an added Tl atom in a-Al₂O₃ (q = +3, E_F = E_g/2 above the VBM, average of the lowest-energy sites of all cells) was studied in r2SCAN+rVV10 on r2SCAN geometries (remark: not checked against measurements; a learned potential made the glass), where its insertion energy relative to bulk Tl equals 4.67 eV and its solution energy relative to a free thallium atom equals 2.32 eV.
Within optB86b-vdW on r2SCAN geometries, a Si-on-Pt substitution in platinum dialuminide (PtAl₂) in Fm3̄m (remark: not checked against measurements) is found to have a heat of solution of silicon (references: bulk Si and bulk Pt) of 1.98 eV.
Within optB86b-vdW on r2SCAN geometries, a Cu-on-Si substitution in titanium monosilicide (TiSi) in Pnma (chemical-potential range limited by precipitation of the pure elements or by vacancies forming spontaneously, without other compounds as competing phases) (remark: not checked against measurements) is found to have a defect formation energy of dissolved Cu, Ti-rich chemical potentials, bulk Cu reference of -0.27 eV and a defect formation energy of dissolved Cu, Si-rich chemical potentials, bulk Cu reference of 1.28 eV.
An interstitial O atom in ditantalum carbide (Ta₂C) in P3̄m1 (minimum-energy configuration, O uptake from O₂ gas) was studied in r2SCAN+rVV10 on rescaled r2SCAN geometries (remark: not checked against measurements), where its E_sol (no ZPE) equals -2.38 eV and its E_sol incl. r2SCAN ZPE equals -2.31 eV.
Within RPBE on r2SCAN geometries, interstitial Ag in Ti3SiC2 in P63/mmc (remark: not checked against measurements) is found to have a heat of solution of Ag from bulk silver of 2.22 eV.
Within PBEsol on rescaled r2SCAN geometries, Ar at a vacancy trap on the N sublattice of tantalum heminitride (Ta₂N) in P3̄1m (the lowest of the inequivalent N sites, Ar next to 4 Ta and 2 N, host Ta displaced off the lattice sites, including the vacancy's formation, Ar taken from Ar gas, removed N referred to the pure element) (remark: not checked against measurements) is found to have an E_sol (no ZPE) of 13.77 eV and an E_sol incl. r2SCAN ZPE of 13.82 eV.
Within r2SCAN+rVV10, one Xe atom in amorphous TiSi2O6 (at one cell's lowest site, centred 2.59 Å from the nearest atom of the undisturbed glass, closest contact Xe to O 2.99 Å) (remark: not checked against measurements; a learned potential made the glass; bonds of the glass change; counted from a lower form of the glass) is found to have an E_sol (vs. free gas, < 0 if bound) of 0.48 eV and a ΔZPE of dissolution of 0.01 eV.
Within RPBE on rescaled r2SCAN geometries, B at a vacancy trap on the Mo sublattice of trimolybdenum silicide (Mo₃Si) in Pm3̄n (B coordinated by 2 Si and 6 Mo, vacancy formation energy included, B from B₂H₆ releasing H₂, removed Mo referenced to elemental Mo) (remark: not checked against measurements) is found to have an E_sol (no ZPE) of 2.29 eV and an E_sol incl. r2SCAN ZPE of 1.93 eV.
One Ar atom in Y₂O₃ in non-crystalline form (energetically preferred site in one glass model, centered 2.14 Å from the nearest atom of the unperturbed network, closest approach Ar–Y at 2.73 Å) was studied in r2SCAN+rVV10 (remark: not checked against measurements; a learned potential made the glass; bonds of the glass change), where its E_sol (vs. free gas, < 0 if bound) equals 1.24 eV and its ΔZPE of dissolution equals 0.03 eV.
Within r2SCAN, a Mg-on-Nb substitution in niobium trialuminide (NbAl₃) in I4/mmm (chemical-potential range limited by precipitation of the pure elements or by vacancies forming spontaneously, without other compounds as competing phases) (remark: not checked against measurements) is found to have a defect formation energy of dissolved Mg, Nb-rich chemical potentials, bulk Mg reference of 2.88 eV and a defect formation energy of dissolved Mg, Al-rich chemical potentials, bulk Mg reference of 0.95 eV.
A substitutional Zr impurity in wolfram (W) in Pm3̄n (lowest-energy inequivalent site) was studied in r2SCAN (remark: not checked against measurements), where its heat of solution of Zr from bulk zirconium equals 0.41 eV.
an added Re atom in a-Ta₄N (geometry-optimized from the largest cavities, site average) was studied in PBEsol on r2SCAN geometries (remark: not checked against measurements; a learned potential made the glass), where its insertion energy relative to bulk Re equals -0.09 eV.
A Be-on-Sc substitution in ScAl in Pm3̄m was studied in PBEsol on r2SCAN geometries (remark: not checked against measurements; may not be converged with the cell's size), where its heat of solution of beryllium (references: bulk Be and bulk Sc) equals 1.68 eV.
Within PBEsol on r2SCAN geometries, an extra Sb atom in amorphous Ni50Zr50 (relaxed from the largest voids, mean over sites) (remark: not checked against measurements; a learned potential made the glass) is found to have an insertion energy relative to bulk Sb of -0.63 eV and a saddle-point energy of the lowest-barrier hop relative to bulk Sb of 0.37 eV.
A Bi-on-Al substitution in copper dialuminide (CuAl₂) in I4/mcm (chemical-potential range limited by precipitation of the pure elements or by vacancies forming spontaneously, without other compounds as competing phases) was studied in optB86b-vdW on r2SCAN geometries (remark: not checked against measurements), where its defect formation energy of dissolved Bi, Cu-rich chemical potentials, bulk Bi reference equals 1.06 eV and its defect formation energy of dissolved Bi, Al-rich chemical potentials, bulk Bi reference equals 1.30 eV.
A vanadium-on-Zr substitution in zirconium(III) nitride (ZrN) in Fm3̄m was studied in PBEsol on r2SCAN geometries (remark: not checked against measurements), where its heat of solution of vanadium (references: bulk V and bulk Zr) equals 2.23 eV.
Within r2SCAN, an Os-on-Zr substitution in zirconium disilicide (ZrSi₂) in Cmcm (remark: not checked against measurements) is found to have a heat of solution of osmium (references: bulk Os and bulk Zr) of 3.35 eV.
A Cr-on-Si substitution in titanium disilicide (TiSi₂) in Fddd was studied in optB86b-vdW on r2SCAN geometries (remark: not checked against measurements), where its heat of solution of chromium (references: bulk Cr and bulk Si) equals 1.87 eV.
Within PBEsol on r2SCAN geometries, Ag on Os's site in OsAl in Pm-3m (remark: not checked against measurements) is found to have a heat of solution of silver (references: bulk Ag and bulk Os) of 0.36 eV.
Within optB86b-vdW on r2SCAN geometries, a K-on-W substitution in tungsten mononitride (WN) in Pm3̄m (chemical-potential range limited by precipitation of the pure elements or by vacancies forming spontaneously, without other compounds as competing phases) (remark: not checked against measurements) is found to have a defect formation energy of dissolved K, W-rich chemical potentials, bulk K reference of 7.30 eV and a defect formation energy of dissolved K, N-rich chemical potentials, bulk K reference of 6.21 eV.
Within r2SCAN, N trapped at a vacancy in Au in Fm-3m (N next to 3 Au, including the vacancy's formation, N taken from NH3 with release of H2) (remark: not checked against measurements) is found to have an E_sol (no ZPE) of 5.17 eV and a ZPE-corrected solution energy of 4.72 eV.
an extra Pt atom in hydrogenated amorphous silicon carbonitride (SiCN:H) with 39% H (charge +1, Fermi level at mid-gap, mean over cells' lowest sites) was studied in DD-PBE0 on r2SCAN geometries (remark: not checked against measurements; the glass is a bond-switching model), where its solution energy relative to a free platinum atom equals -2.51 eV.
an added Co atom in a-Y₂Si₂O₇ (q = +2, E_F = E_g/2 above the VBM, average of the lowest-energy sites of all cells) was studied in PBEsol on r2SCAN geometries (remark: not checked against measurements; a learned potential made the glass), where its insertion energy relative to bulk Co equals 2.30 eV and its solution energy relative to a free cobalt atom equals -3.52 eV.
Within RPBE on r2SCAN geometries, a Pt-on-C substitution in tungsten monocarbide (WC) in P6̄m2 (remark: not checked against measurements) is found to have a solution energy of Pt relative to bulk Pt and diamond of 7.93 eV.
Within RPBE on rescaled r2SCAN geometries, P at a vacancy trap on the Si sublattice of cobalt monosilicide (CoSi) in P2₁3 (P adjacent to 7 Co and 6 Si, including the cost of creating the Si vacancy, relative to gas-phase P2 and pure silicon) (remark: not checked against measurements) is found to have an E_sol (no ZPE) of -0.15 eV and an E_sol incl. r2SCAN ZPE of -0.11 eV.
Within r2SCAN, B at a vacancy trap on the C sublattice of molybdenum hemicarbide (Mo₂C) in Pbcn (B coordinated by 6 Mo, vacancy formation energy included, B from B₂H₆ releasing H₂, removed C referenced to elemental C) (remark: not checked against measurements) is found to have an E_sol (no ZPE) of 0.09 eV and a ZPE-corrected solution energy of -0.23 eV.
A Fe-on-N substitution in tantalum(III) nitride (TaN) in P6̄m2 was studied in PBEsol on r2SCAN geometries (remark: not checked against measurements; may not be converged with the cell's size), where its solution energy of Fe relative to bulk Fe and N₂ equals 9.05 eV.
Within r2SCAN, a Li-on-Si substitution in nickel disilicide (NiSi₂) in Fm3̄m (remark: not checked against measurements; may not be converged with the cell's size) is found to have a heat of solution of lithium (references: bulk Li and bulk Si) of -1.22 eV.
Within PBEsol on rescaled r2SCAN geometries, O at a vacancy trap on the N sublattice of Nb₄N₃ in I4/mmm (the lowest of the inequivalent N sites, O coordinated by 6 Nb, vacancy formation included, O supplied by H₂O releasing H₂, removed N to the pure element) (remark: not checked against measurements) is found to have an E_sol (no ZPE) of 1.39 eV and an E_sol incl. r2SCAN ZPE of 1.16 eV.
An Y-on-W substitution in tungsten silicide (WSi₂) in I4/mmm (chemical-potential range limited by precipitation of the pure elements or by vacancies forming spontaneously, without other compounds as competing phases) was studied in PBEsol on r2SCAN geometries (remark: not checked against measurements; may not be converged with the cell's size), where its defect formation energy of dissolved Y, W-rich chemical potentials, bulk Y reference equals 2.54 eV and its defect formation energy of dissolved Y, Si-rich chemical potentials, bulk Y reference equals 1.21 eV.
Within PBEsol on r2SCAN geometries, a Rh-on-Ti substitution in TiTaN₂ in I4₁/amd (atomically ordered alloy) (remark: not checked against measurements) is found to have a heat of solution of rhodium (references: bulk Rh and bulk Ti) of 5.05 eV.
An interstitial Be atom in Ta₂AlC in P6₃/mmc was studied in PBEsol on r2SCAN geometries (remark: not checked against measurements), where its heat of solution of Be from bulk beryllium equals 0.85 eV.